Computed values

Within transition-state theory with Eckart tunneling on PBE0-D3(BJ)//ωB97X-D3(BJ), the gas-phase ligand exchange Hf(N(CH3)2)4 + SiH2Cl2 → Hf(N(CH3)2)3Cl + SiH2ClN(CH3)2 (remark: not checked against measurements; a far lower saddle may exist; overstated, as the saddle lies below the reactants) is found to have a common logarithm of the high-pressure limiting rate coefficient in cm³ molecule⁻¹ s⁻¹ at 100 °C of -11.1, a common logarithm of the high-pressure limiting rate coefficient in cm³ molecule⁻¹ s⁻¹ at 200 °C of -12.2, a common logarithm of the high-pressure limiting rate coefficient in cm³ molecule⁻¹ s⁻¹ at 300 °C of -12.9 and a common logarithm of the high-pressure limiting rate coefficient in cm³ molecule⁻¹ s⁻¹ at 400 °C of -13.3.
HCOOH* dissociation to CHOH* + O* on Cl/Mo(321) with 7.2 Cl atoms/nm² (simulation cell of 1.11 nm² in the surface plane) was studied in optB88-vdW//rev-vdW-DF2 (remark: not checked against measurements; the layer rearranges into a higher form than its reference, and a lower one may exist), where its energy change of the surface reaction, each species adsorbed on its own equals -0.98 eV.
Within DFT-r2SCAN, an O atom (bonded to 3 In; 3.01 Å from the defect) at an O vacancy with one H 2.6 Å away (charge -1; as H on metal; the missing O was bonded to 3 In and 1 Ga; the metals nearest to the vacant site are In at 1.7 Å, Ga at 2.2 Å, In at 2.2 Å, Ga at 2.5 Å and Ga at 3.5 Å) in indium gallium oxide (amorphous, 2 In per 1 Ga) (remark: such values missed their lab check; a learned potential made the glass; metals trap two of the electrons, and in HSE06 such forms are almost never as stable as charge +1) is found to have a ¹⁷O NMR quadrupolar coupling parameter C_Q of 3.55 MHz and an electric-field-gradient (EFG) asymmetry η of 0.32.
Within DFT-HSE06, Bi on Ge's site next to C on Ge's site in diamond-cubic Ge (Fd-3m) (net spin 1 μB at charge 0 and 0 μB at charge -1) (remark: such values missed their lab check) is found to have a relaxation energy in charge state 0, from the equilibrium geometry of charge state -1 of 0.15 eV, a Huang–Rhys factor on the q = 0 potential energy surface, starting from the q = -1 structure of 8.4, a ħΩ (charge 0, 0/-1 configuration coordinate) of 18 meV, a relaxation energy in charge state -1, from the equilibrium geometry of charge state 0 of 0.11 eV, a Huang–Rhys factor on the q = -1 potential energy surface, starting from the q = 0 structure of 6.6 and a ħΩ (charge -1, 0/-1 configuration coordinate) of 16 meV.
Within optB88-vdW//rev-vdW-DF2, dissociation of adsorbed Si$_3$H$_8$ into SiH$_3$SiHSiH$_3$* and H* on Si-terminated NbSi$_2$(10-12) bearing 7.8 CH$_3$ per nm² (simulation cell of 1.53 nm² in the surface plane) (remark: the same calculation in rev-vdW-DF2 missed its lab check on clean surfaces' barriers; the surface itself rearranges; the layer rearranges into a higher form than its reference, and a lower one may exist; an adsorbed state may be short-lived; the barrier may be too high, as the path starts above the reactants' lowest state; may include a further rebuilding of the surface) is found to have a transition-state energy relative to the separately adsorbed products of 0.84 eV.
oxygen-doped wurtzite Al$_{0.75}$Sc$_{0.25}$N (6.25% of the anion sites) with 2.08% compensating cation vacancies ((0001) film with ε$_{xx}$ = ε$_{yy}$ = -2% in the film plane, one Al$_{35}$Sc$_{12}$N$_{45}$O$_3$ SQS supercell, all dipoles reversed together via the layered hexagonal structure) was studied in DFT-r2SCAN (remark: not checked against measurements), where its activation barrier for ferroelectric switching equals 433.5 meV per formula unit and its E$_{reversed}$ − E$_{initial}$ (dopants fixed in place) equals 11.0 meV per formula unit.
Within DD-r2SCAN, the complex formed by a N atom occupying an O lattice site and an In atom occupying a Sn lattice site in rutile SnO$_2$ (most stable geometry for each charge state) (remark: the pair may not be bound; the supercell may bias an open shell's anisotropy; not checked against measurements) is found to have a biaxial strain coefficient of the formation energy ((001) plane, tensile strain positive) in charge state -1, Fermi energy at the valence-band maximum of -130 meV/% and a ∂E$_{form}$/∂ε for [100] uniaxial loading with free lateral relaxation, tensile strain positive, charge -1, Fermi energy at the VBM of -26 meV/%.
Within PBEsol on HSE06 geometries, an Ir atom occupying an Al lattice site in sapphire (Al$_2$O$_3$) (charge -2, spin 1, about C3 symmetry, nucleus: Ir with 6 O at 2.13 to 2.32 Å, part of the defect and with the most spin) (remark: transition-metal guests' couplings missed their lab check; this charge is never the stable one; the orbital term is left out, and may be large; the isotropic part lacks core polarization) is found to have an anisotropic ¹⁹³Ir hyperfine constant b (A∥ = a + 2b) of -2.50 MHz.